Computed values

With rigid-ion Morse (force field), we obtain for the (110) face of anatase-type stannic oxide (t_film = 4.3 Å) a surface energy of 2.42 J m-2. With PBE, we obtain for hexagonal MoZrN2 in P-6m2, hexagonal a DOS within ~0.4 eV of EF of 0.427 states/eV per atom. With PBE, we obtain for orthorhombic SnRbCsClI5 in Imm2, orthorhombic (remark: doubtful: the gap is so narrow that the bands may be inverted) a conduction-band effective mass of 0.23 m₀. With PBE, we obtain for the (11-20) face of trigonal ordered CdSe0.5Te0.5 in P3m1, trigonal (t_film = 9.1 Å) a surface energy of 0.17 J m-2. Calculations on the (10-10) face of 3R-copper indium oxide (t_film = 5.8 Å) with revPBE+D3(BJ) yield an electron work function of 5.48 eV. With r2SCAN, we obtain for a neutral N vacancy (site 2 of 5) in In2Ga3N5 in Cm (30-atom cell) (remark: doubtful) a net spin magnetization integrated over the cell of 0.938 Bohr magnetons. With PBE, we obtain for the point defect Pb(Al) in triclinic AlInCu2O4 in P-1, triclinic (substituted fraction x = 1/4) a ΔE_sub of 5.35 eV. Calculations on orthorhombic TaTiGe2 in Amm2, orthorhombic with r2SCAN yield a DOS within ~0.2 eV of EF of 0.420 states/eV per atom and a mean Fermi speed of 6.476 10⁵ m/s. Calculations on a neutral Ge interstitial in SnSi2Ge3 in P3m1 (24-atom cell) with optB88-vdW yield a DOS within ~0.4 eV of EF of 0.197 states/eV per atom. Calculations on the (100) face of monoclinic WNb3Ta2C6 in C2/m, monoclinic (t_film = 9.4 Å) with r2SCAN yield a DOS within ~0.2 eV of EF of 0.346 states/eV per atom. With optB88-vdW, we obtain for trigonal WV3Ti6Si6 in P312, trigonal a mean atomic volume of 14.7 A^3/atom. Calculations on Pt substituting for Ir in IrCo3Si4 in R3 (1 in 4) with PBEsol yield a ΔE_sub of 0.45 eV. Calculations on a (0001) film of SiO2 (about 7 Å thick, with Se for the outermost O) with PBEsol yield an ionization energy of 6.39 eV. With HSE06@PBE, we obtain for the (010) face of orthorhombic ordered Hf0.5Zr0.5O2 in Pmmn, orthorhombic (t_film = 5.4 Å) a computed energy band gap of 4.31 eV. With revPBE, we obtain for the (001) face of fcc nickel (t_film = 8.7 Å) (remark: doubtful) a net magnetization of 0.68 μ_B/atom. With mBJ, we obtain for the point defect Fe(Ge) (site 2 of 2) in monoclinic SnGe2N4 in Cc, monoclinic (with 25% iron) a net spin magnetization integrated over the cell of 4 Bohr magnetons and a largest atomic spin magnetic moment of 3.566 Bohr magnetons. Calculations on Cd5STe4 in Cm with PBEsol yield a lattice parameter a of 7.760 Å, a lattice constant b of 4.492 Å, a c of 18.48 Å, a density of 5.751 g/cm3, a mean nearest-neighbour distance of 2.713 Å and an average nearest-neighbor distance around S (CN = 4) of 2.624 Å. Calculations on an ultrathin sheet of orthorhombic ordered W0.5Mo0.5S2 in Pmmn, orthorhombic (3 layers thick) with LDA yield a cleavage energy Ecl of 0.29 J m-2. Calculations on orthorhombic In3AuNi2 in Cmmm, orthorhombic with PET-OMat-S (machine-learned potential) yield a mean atomic volume of 19.3 A^3/atom. With rev-vdW-DF2, we obtain for the (001) face of orthorhombic IrRu in Pmmn, orthorhombic (t_film = 14.2 Å) (remark: doubtful: it includes the strain energy of another functional's geometry) a surface energy of 4.06 J m-2. With PBE0@PBE, we obtain for the (110) face of chalcopyrite magnesium silicon nitride (t_film = 6.5 Å) an ionization energy of 6.53 eV. With HSE06@PBE, we obtain for a (110) film of ZnSe (about 10 Å thick, with O for the outermost Se) an electron affinity (EA) of 4.55 eV. Calculations on the (100) face of monoclinic ordered Sn0.5Si0.5O2 in C2, monoclinic (t_film = 5.0 Å) with MACE-MPA-0 (machine-learned potential) yield a surface energy of 1.11 J m-2. Calculations on tetragonal ordered Hf0.5Ti0.5N in P4/mmm, tetragonal with PBEsol yield a mean atomic volume of 10.4 A^3/atom.